Computed values

| crystal | case | theory | remark | final-state energy with products adsorbed, relative to reactants at infinite separation [eV] |
|---|---|---|---|---|
| bare (111) face of copper | reaction HfCp2Cl2 → C10H9Cl2Hf* + H* (by C-H scission; HfCp2Cl2 = dichlorobis(cyclopentadienyl)hafnium), 0.88 nm² cell | RPBE//r2SCAN+rVV10 | not checked against measurements | 2.19 |